DFT results

[DFT (PBE)] AgBP2S6, sheet, -0.75% biaxial strain in its plane: average nearest-neighbor distance = 2.044 Å, vertical distance between the top and bottom atoms = 3.588 Å, min. P–1NN distance = 1.979 Å, d_max from P to its first coordination shell = 2.191 Å
[DFT (PBE)] HfLi₈O₆ in R3̄, +2% biaxial strain in the (0001) plane, other dimensions held: average nearest-neighbor distance = 1.976 Å, min. O–1NN distance = 1.935 Å, d_max from O to its first coordination shell = 2.149 Å